Calculated properties

Be4YHo3Si4 (space group P-3m1) / r2SCAN meta-GGA / formation energy: -0.71 eV/atom
S4O11 (space group P1) / HSEsol / formation energy: -1.11 eV/atom
WTeO6 (space group P-3m1) / r2SCAN+U / formation energy: -1.59 eV/atom
Ga2GeAs2 (space group R3m) / r2SCAN meta-GGA / formation energy: -0.35 eV/atom
SrBePO5H (space group P21/c) / HSE06 hybrid DFT / formation energy: -2.54 eV/atom
Cs2TeS2 (space group Cmc21) / r2SCAN+rVV10 / formation energy: -1.04 eV/atom
BaGeC (space group Immm) / r2SCAN+rVV10 / formation energy: -0.51 eV/atom
Mg2GeO4 (space group P4122) / HSE06 hybrid DFT / formation energy: -2.40 eV/atom
MoNbO4 (space group P2/c) / r2SCAN meta-GGA / formation energy: -2.45 eV/atom
Cd7Ca8As6Se6 (space group Cm) / r2SCAN meta-GGA / formation energy: -1.31 eV/atom
ordered Ga0.5Al0.5Ge0.75Si0.25Se (space group R3m) / r2SCAN+rVV10 / formation energy: -0.51 eV/atom
MoInO2 (space group P21/m) / r2SCAN+rVV10 / formation energy: -1.59 eV/atom